Calculations on the cubic Cu₃NbSe₄ (110)/cubic Rb₂O (110) interface with r2SCAN+rVV10 yield an interfacial dipole of 2.66 eV. Calculations on the cubic NiAl (110)/cubic Y₃Al₅O₁₂ (110) interface with r2SCAN+rVV10 yield an interfacial dipole of 1.31 eV. With r2SCAN+rVV10, we obtain for the cubic FeCo (110)/tetragonal Pb₂ZrTiO₆ (100) [perovskite (110)] interface an interfacial dipole of 2.01 eV. With r2SCAN+rVV10, we obtain for the hexagonal Ti₅Si₃ (101̄1)/rhombohedral CuRhO₂ (101̄4) interface an interfacial dipole of -1.78 eV.